Computed values

Formula; System; Method; Remark; Result
CH3CH(CH)O on a C54 TiSi2(131) surface terminated by both Si and Ti atoms (indexed with a < b < c); -; optB88-vdW//rev-vdW-DF2; the same calculation in rev-vdW-DF2 missed its lab check; formation energy w.r.t. CH4(g) + H2O(g) + H2(g) 1.11 eV
Cl_i in low-density a-InGaZnO4 (ρ = 4.75 g/cm³); where at charge -1 it settles as chloride, Cl forming a 2.39 Å bond to Zn and a 2.54 Å bond to In, Fermi level at the bottom of the conduction band, ½Cl2 as the reference state; DD-PBE0; "a learned potential made the glass; not checked against measurements; one site in one model; includes a lasting rearrangement of the glass"; E_f (q = -1) -3.19 eV
substitutional N at the O site in a-InGaZnO with In:Ga:Zn = 2:1:1; O site, originally CN = 3 with r(O–Ga) = 1.83, 1.84 Å and r(O–Zn) = 2.03 Å, EC − EF = 0, w.r.t. ½N2 and ½O2; DFT-r2SCAN; "a learned potential made the glass; not checked against measurements, and a related check on crystals missed; a single hole may be bound too weakly; one site in one model"; E_f (q = 0) 4.62 eV
AlH2 surface species on an Al3Ta(110) slab with aluminum termination; -; rev-vdW-DF2; this method missed its lab check; reaction energy for formation from Al(s) and H2(g) -0.14 eV
c-C(CH2CH3)CH2CH2CH2CH2/Mo(110); -; r²SCAN+rVV10//rev-vdW-DF2; the same calculation in rev-vdW-DF2 missed its lab check; formation energy referenced to gas-phase CH4 and H2 4.78 eV
CCHCHCHCHC adsorbed on Ru(10-11); -; RPBE//rev-vdW-DF2; the same calculation in rev-vdW-DF2 missed its lab check; formation energy referenced to gas-phase CH4 and H2 6.45 eV
SiN(CH3)2 surface species on a Mo3Si(110) slab with silicon termination; -; RPBE//rev-vdW-DF2; the same calculation in rev-vdW-DF2 missed its lab check; formation energy relative to CH4(g), NH3(g), SiH4(g) and H2(g) 1.87 eV
CH3CC adsorbed on Al/Ni-terminated NiAl(110); -; RPBE//rev-vdW-DF2; the same calculation in rev-vdW-DF2 missed its lab check; formation energy referenced to gas-phase CH4 and H2 4.51 eV
oxygen interstitial (O_i) in amorphous In-Ga oxide with In:Ga = 3:1; at a site where it rests at charge 0 as a peroxide ion, with O bonded to In at 2.13 Å, In at 2.32 Å, In at 2.38 Å, and O bonded to In at 2.14 Å, In at 2.15 Å, Fermi level at the conduction band minimum, against ½O2; DFT-HSE06; "a learned potential made the glass; not checked against measurements, and a related check on crystals missed; a single hole may be bound too weakly; one site in one model; includes a lasting rearrangement of the glass"; E_f (q = -1) 0.58 eV
SiN_ads on iridium (111); -; rev-vdW-DF2; this method missed its lab check; formation energy w.r.t. NH3(g) + SiH4(g) + H2(g) -0.46 eV
CH adsorbed on Zn-precovered Rh(111) with 15.9 Zn atoms per nm²; slab area 1.01 × 10⁻¹⁴ cm² per cell; r²SCAN+rVV10//rev-vdW-DF2; "the same calculation in rev-vdW-DF2 missed its lab check on clean surfaces; the slab's lower magnetic state isn't used"; "formation energy referenced to gas-phase CH4 and H2 3.01 eV; weakening of adsorption relative to the clean surface (positive if weaker) 2.41 eV"
CH2CH2OH_ads on platinum (111); -; RPBE//rev-vdW-DF2; the same calculation in rev-vdW-DF2 missed its lab check; formation energy w.r.t. CH4(g) + H2O(g) + H2(g) 2.55 eV
PO adsorbed on Si-terminated TaSi2(10-12); -; optB88-vdW//rev-vdW-DF2; "the same calculation in rev-vdW-DF2 missed its lab check; some starts fell apart, so it may be short-lived"; formation energy w.r.t. H2O(g) + PH3(g) + H2(g) -1.33 eV
oxygen interstitial (O_i) in amorphous In-Zn oxide with In:Zn = 1:5; site mean, EF set to the CBM, μ = ½E(O2); HISS; "a learned potential made the glass; not checked against measurements, and a related check on crystals missed"; "E_f (q = 0) 0.69 eV; E_f (q = -2) -1.55 eV"
atomic C adsorbed on Al-terminated θ-CuAl2(001) precovered with 10.9 O per nm²; slab area 1.46 × 10⁻¹⁴ cm² per cell; rev-vdW-DF2; "this method missed its lab check on clean surfaces; the surface itself rearranges; the layer rearranges into a higher form than its reference, and a lower one may exist; the layer has a lower arrangement that the search missed; may include a further rebuilding of the surface"; "formation energy referenced to gas-phase CH4 and H2 1.65 eV; weakening of adsorption relative to the clean surface (positive if weaker) -0.30 eV"
peroxide defect (q = +2) formed by hole self-trapping in amorphous Ga-Zn oxide with Ga:Zn = 2:1; within a few Å of an O site at EV, initially d(O–Ga) = 1.82 Å and d(O–Zn) = 1.90, 1.94 Å, EF = EC, vs. pristine film; DD-PBE0; "a learned potential made the glass; not checked against measurements, and a related check on crystals missed; one site in one model"; E_f (q = +2) 5.68 eV
an interstitial N2 molecule in amorphous In-Ga-Zn oxide (In:Ga:Zn = 4:2:3); at a site beside a void where it rests at charge 0 as an N2 molecule, with N bonded to no metal, and N bonded to no metal, Fermi level at the conduction band minimum, against N2 gas; DD-PBE0; "a learned potential made the glass; not checked against measurements; without dispersion; one site in one model"; E_f (q = 0) 2.34 eV
N-for-O substitution in amorphous In-Zn oxide with 1 In to every 2 Zn; site: O, original coordination: 2 Zn (1.95, 1.98 Å) + 2 In (2.17, 2.28 Å), Fermi level: CBM, reference states: ½N2 and ½O2; HISS; "a learned potential made the glass; not checked against measurements, and a related check on crystals missed; one site in one model"; "E_f (q = +1) 6.01 eV; E_f (q = -1) 4.44 eV"
atomic N adsorbed on Sc/Si-terminated ScSi(010) (axes c < a < b); -; optB88-vdW//rev-vdW-DF2; the same calculation in rev-vdW-DF2 missed its lab check; formation energy referenced to gas-phase NH3 and H2 -0.15 eV
oxygen interstitial defect in amorphous In-Ga-Zn oxide of metal composition In:Ga:Zn = 3:1:2; site mean, EF set to the CBM, μ = ½E(O2); DFT-r2SCAN; "a learned potential made the glass; not checked against measurements, and a related check on crystals missed"; "E_f (q = 0) 0.74 eV; E_f (q = -2) -0.42 eV"
oxygen interstitial (O_i) in amorphous In-Ga oxide with In:Ga = 1:2; at a site where it rests at charge 0 as a peroxide ion, with O bonded to Ga at 1.82 Å, and O bonded to Ga at 1.81 Å, Ga at 2.22 Å, Fermi level at the conduction band minimum, against ½O2; HISS; "a learned potential made the glass; not checked against measurements, and a related check on crystals missed; a single hole may be bound too weakly; one site in one model; includes a lasting rearrangement of the glass; a lower form of another sort isn't counted"; E_f (q = -1) -0.05 eV
CH2N adsorbed on the Si-terminated (10-11) surface of hexagonal MoSi2; -; optB88-vdW//rev-vdW-DF2; the same calculation in rev-vdW-DF2 missed its lab check; formation energy w.r.t. CH4(g) + NH3(g) + H2(g) 0.78 eV
interstitial-type H defect near the boundary of non-crystalline HfO2 on non-crystalline InGaZnO4; 6.8 Å into the amorphous InGaZnO4 from interface 1, bonded to 1 O at charge +1, bonded to 1 O at charge -1, Fermi level at the VBM of amorphous InGaZnO4, against H2 molecules; HISS; "one site in one model; not checked against measurements"; E_f (q = +1) -3.94 eV
Al(CH3)2_ads on cobalt (0001); -; optB88-vdW//rev-vdW-DF2; the same calculation in rev-vdW-DF2 missed its lab check; ΔEf (vs. Al(s), CH4(g), H2(g)) -0.05 eV